Computed values

zinc oxide (ZnO), N(O)-Cu(Zn) complex, charge +3, spin 1/2, about Cs symmetry, nucleus: Zn with 3 O at 1.91 Å, 3.16 Å from the atom with the most spin, mean of 2 alike; r2SCAN on HSE06 geometries (remark: may be spin-contaminated); ⁶⁷Zn electric quadrupole coupling e²qQ/h: 52.3 MHz; Voronoi spin population of the atom: 0.013 electrons